Computed values

| Formula | Symmetry | System | Functional | Result | experiment |
|---|---|---|---|---|---|
| Pd7Au | C2/m, monoclinic | - | PET-MAD-S 1.6 (machine-learned potential) | shear modulus (Hill average) 39.00 GPa; Young's modulus (Hill average) 108.1 GPa; highest zone-centre vibration of the computed cell 209.8 cm⁻¹; energy of mixing from Pd and Au in the P63/mmc structure -7.342 meV/atom; Poisson's ratio (Hill average) 0.386; longitudinal speed of sound in a polycrystal 4.060 km/s | - |
| Zr6N | P-31m, trigonal | - | LDA (VWN) | density of states within about 0.2 eV of the Fermi level 0.955 states/eV per atom | - |
| ZnO (zinc oxide) | - | under biaxial strain of -1% in the (10-10) plane | LDA | theoretical band gap 0.73 eV | unstrained ZnO (P63mc): band gap = 3.3 eV (298 K) |
| InAl4PAs4 | R3m, rhombohedral | - | LDA | theoretical band gap 0.84 eV | - |